Simulation summary

HfO2:(Gd,Nb) in the polar Pca2₁ phase, on 3.12% and 3.12% of cation sites respectively (stress-free, one Hf30GdNbO64 SQS, monodomain, 1 = long axis, 3 = polarization direction with fluorite as the nonpolar reference) was studied in r2SCAN (remark: not checked against measurements), where its elastic modulus C11 equals 369 GPa, its elastic modulus C22 equals 409 GPa, its elastic modulus C33 equals 399 GPa, its elastic modulus C23 equals 131 GPa, its elastic modulus C13 equals 107 GPa and its elastic modulus C12 equals 141 GPa.
Within r2SCAN, polar orthorhombic (Pca21) Hf0.5Zr0.5O2 with Lu on 6.25% of the cation sites and compensating vacancies on 1.56% of the O sites (Hf15Zr15Lu2O63 SQS (one configuration), (001) film, in-plane strain -2% biaxial, single domain, long axis labelled 1, polarization axis labelled 3 with its sense taken from the fluorite parent) (remark: not checked against measurements) is found to have an elastic modulus C11 of 430 GPa, an elastic modulus C22 of 400 GPa, an elastic modulus C33 of 420 GPa, an elastic modulus C23 of 149 GPa, an elastic modulus C13 of 137 GPa and an elastic modulus C12 of 193 GPa.
Within LDA, wz-AlN with a cation-site Gd concentration of 16.7% (stress-free, Al40Gd8N48 SQS supercell, one configuration, monodomain) (remark: not checked against measurements) is found to have an elastic modulus C11 of 306 GPa, an elastic modulus C12 of 140 GPa, an elastic modulus C13 of 121 GPa, an elastic modulus C33 of 290 GPa and an elastic modulus C44 of 88 GPa.
lanthanum- and aluminum-doped Pca2_1 Hf0.5Zr0.5O2 with the two dopants on 3.12% and 3.12% of the cation sites respectively and 1.56% of the O sites vacant for charge compensation (stress-free, one Hf15Zr15LaAlO63 SQS, monodomain, 1 = long axis, 3 = polarization direction with fluorite as the nonpolar reference) was studied in r2SCAN+rVV10 (remark: not checked against measurements), where its elastic modulus C11 equals 364 GPa, its elastic modulus C22 equals 355 GPa, its elastic modulus C33 equals 347 GPa, its elastic modulus C23 equals 111 GPa, its elastic modulus C13 equals 102 GPa and its elastic modulus C12 equals 138 GPa.
Within PBEsol, wz-Al0.75Sc0.25N with a cation-site B concentration of 8.33% ((0001) film, equibiaxial strain +3%, one SQS realization (Al32Sc12B4N48), single polarization domain) (remark: not checked against measurements) is found to have an elastic modulus C11 of 257 GPa, an elastic modulus C12 of 115 GPa, an elastic modulus C13 of 114 GPa, an elastic modulus C33 of 150 GPa and an elastic modulus C44 of 111 GPa.
Within LDA, polar orthorhombic ZrO2 with Ti substituting for 12.5% of the cations (Zr28Ti4O64 SQS (one configuration), (001) film, in-plane strain 0% biaxial, single domain, long axis labelled 1, polarization axis labelled 3 with its sense taken from the fluorite parent) (remark: not checked against measurements) is found to have an elastic modulus C11 of 354 GPa, an elastic modulus C22 of 383 GPa, an elastic modulus C33 of 362 GPa, an elastic modulus C23 of 122 GPa, an elastic modulus C13 of 100 GPa and an elastic modulus C12 of 140 GPa.
polar orthorhombic (Pca21) Hf0.5Zr0.5O2 with Ti on 6.25% of the cation sites ((111) film at +2% biaxial strain, one quasi-random Hf15Zr15Ti2O64 cell, single domain, axis 1 the long one and 3 along the polarization as counted from fluorite) was studied in PBEsol (remark: not checked against measurements), where its elastic modulus C11 equals 243 GPa, its elastic modulus C22 equals 350 GPa, its elastic modulus C33 equals 353 GPa, its elastic modulus C23 equals 105 GPa, its elastic modulus C13 equals 59 GPa and its elastic modulus C12 equals 81 GPa.
Within PBEsol, Mg and Nb co-doped wurtzite GaN (4.17% and 2.08% of cation sites, respectively) (stress-free, Ga45Mg2NbN48 SQS supercell, one configuration, monodomain) (remark: not checked against measurements) is found to have an elastic modulus C11 of 328 GPa, an elastic modulus C12 of 126 GPa, an elastic modulus C13 of 95 GPa, an elastic modulus C33 of 355 GPa and an elastic modulus C44 of 87 GPa.